{"compound": "A15 V3Au", "space_group": "Pm-3n", "system": "Ni substituting for Au, 1 in 8", "method": "GGA-PBEsol", "remark": "doubtful", "total spin magnetic moment of the cell [μB]": 3.248}
{"compound": "Mg₃Sb₂", "space_group": "P3̄m1", "system": "neutral interstitial F (Fᵢ), 30-atom simulation cell", "method": "GGA-PBEsol", "remark": "doubtful: the moment doesn't fit the electron count, so bands are partly filled on this k-mesh", "total spin magnetic moment of the cell [μB]": 0.514, "largest atomic spin magnetic moment [μB]": 0.048}
{"compound": "Al₂Ru", "space_group": "I4/mmm", "system": "neutral interstitial H (Hᵢ), 27-atom simulation cell", "method": "r²SCAN", "remark": "doubtful", "total spin magnetic moment of the cell [μB]": 0.044, "largest atomic spin magnetic moment [μB]": 0.018}
{"compound": "Zr3GeO8", "space_group": "I-42m", "system": "Lu substituting for Zr (4-fold site), 1 in 6", "method": "WC", "total spin magnetic moment of the cell [μB]": 0.985, "largest atomic spin magnetic moment [μB]": 0.102}
{"compound": "TaNb2N3", "space_group": "R32", "system": "neutral Ta vacancy, under -1% of biaxial strain in the (0001) plane, 24-atom cell", "method": "HSE", "remark": "doubtful", "total spin magnetic moment of the cell [μB]": 0.250, "largest atomic spin magnetic moment [μB]": 0.035}
{"compound": "GeSiO4", "space_group": "I41md", "system": "Bi substituting for Ge, 1 in 6", "method": "SCAN", "remark": "doubtful", "total spin magnetic moment of the cell [μB]": 0.500, "largest atomic spin magnetic moment [μB]": 0.154}
{"compound": "Ge₅Si₇", "space_group": "P3m1", "system": "P replacing Si (P_Si) (site 6 of 7), 1 in every 21 substituted", "method": "GGA-PBE", "remark": "doubtful", "total spin magnetic moment of the cell [μB]": 0.312, "largest atomic spin magnetic moment [μB]": 0.009}
{"compound": "Mg2TiSiO6", "space_group": "R3", "system": "Bi substituting for Si, 1 in 4", "method": "GGA-PBEsol", "total spin magnetic moment of the cell [μB]": 0.999, "largest atomic spin magnetic moment [μB]": 0.173}
{"compound": "Zn₂MgO₃", "space_group": "P3m1", "system": "neutral Zn-site vacancy (V_Zn) (site 2 of 2), in-plane biaxial strain of +0.75%, (0001) orientation (pseudocubic {111}), 24-atom simulation cell", "method": "GGA-PBEsol", "total spin magnetic moment of the cell [μB]": 2, "largest atomic spin magnetic moment [μB]": 0.270}
{"compound": "epsilon-MoO₃", "system": "F replacing O (F_O) (site 2 of 3), 1 in every 24 substituted", "method": "DFT-LDA", "remark": "doubtful", "total spin magnetic moment of the cell [μB]": 0.333, "largest atomic spin magnetic moment [μB]": 0.066}
{"compound": "alpha-MoNa₂O₄", "system": "Nb replacing Mo (Nb_Mo), 1 in every 4 substituted", "method": "r²SCAN", "total spin magnetic moment of the cell [μB]": 1, "largest atomic spin magnetic moment [μB]": 0.200}
{"compound": "Zn₃Mg₂O₅", "space_group": "Cm", "system": "Ag replacing Zn (Ag_Zn) (site 3 of 3), 1 in every 9 substituted", "method": "mBJ", "total spin magnetic moment of the cell [μB]": 1, "largest atomic spin magnetic moment [μB]": 0.369}